With PBE0-D3(BJ) on r²SCAN+rVV10 geometries, we obtain for the reaction Si-H + HF → Si-F + H2 of one molecule with one Si-H bond in amorphous silicon nitride with excess silicon and 13 at.% incorporated H (SiN:H, simulated as Si52N56H16) (lowest of all such bonds tested) (remark: the same calculation in r2SCAN+rVV10 missed its lab check on reaction energies; the glass is a bond-switching model) a reaction energy (relative to the gas-phase molecule and pristine glass, by-product in the gas phase, negative if exothermic) of -1.38 eV.

With rev-vdW-DF2, we obtain for the reaction Co(CH2CHCH2)(CO)3* + O* → Co(CH2CHCH)(CO)3* + OH* on Co(0001) (remark: this method puts whole depositions too far uphill) a reaction energy relative to isolated adsorbed species, without coadsorbate interactions of -0.23 eV.

With optB88-vdW//r²SCAN+rVV10, we obtain for the reaction [C4H9S]* + HfCl4 → Cl* + [C4H9S]HfCl3 at a full inhibitor layer of butanethiol (bound by BuSH → C4H9S* + ½ H2; 5.7 per nm²) on clean (0001) facet of Ru (slab cell with a surface area of 1.57 nm²) (remark: not checked against measurements; the separated products may be too high) a ΔE_rxn (separated reactants → separated products) of 1.30 eV.

With r²SCAN+rVV10//rev-vdW-DF2, we obtain for MoCl4* + AlH2* → AlH2Cl* + MoCl3* on Mo(110) (remark: this method puts whole depositions too far uphill) a reaction energy relative to isolated adsorbed species, without coadsorbate interactions of 0.45 eV.

Calculations on the reaction Si-F + HBr → Si-Br + HF of one molecule with one Si-F bond in fluorosilicate glass (SiOF) with 7% F (modelled as Si36F8O68) (at one 1.58 Å bond picked as typical, with the attacked Si bonded to F at 1.58, O at 1.60, O at 1.60 and O at 1.63 Å, and the leaving F to 1 Si) with r²SCAN on r²SCAN+rVV10 geometries (remark: the same calculation in r2SCAN+rVV10 missed its lab check on reaction energies; the glass is a bond-switching model) yield a reaction energy (relative to the gas-phase molecule and pristine glass, by-product in the gas phase, negative if exothermic) of 0.93 eV.

Calculations on the reaction Ru(tmm)(CO)3 → Ru(tmm)(CO)2* + CO (Ru(tmm)(CO)3 = tricarbonyl(trimethylenemethane)ruthenium) at a full inhibitor layer of 3-hexyne (bound by hexyne + H* → C6H11*; 2.8 per nm²) on Cu2O(100) with a bridging OH density of 5.6 nm⁻², as a model of the native oxide on Cu (slab cell with a surface area of 1.43 nm²) with rev-vdW-DF2//r²SCAN+rVV10 (remark: not checked against measurements; the separated products may be too high) yield a ΔE_rxn (separated reactants → separated products) of 2.18 eV.

With optB88-vdW//rev-vdW-DF2, we obtain for the reaction AlH(acac)* → Al(acac)* + H* on Cu(111) (acac: acetylacetonate) (remark: this method puts whole depositions too far uphill) a reaction energy relative to isolated adsorbed species, without coadsorbate interactions of 0.01 eV.

Calculations on dissociation of adsorbed CH3CH(CH3)NCHC into CH3C(CH3)NCHC* and H* on Si-terminated CoSi2(111) with RPBE//rev-vdW-DF2 (remark: not checked against measurements) yield a reaction energy relative to isolated adsorbed species, without coadsorbate interactions of 0.38 eV.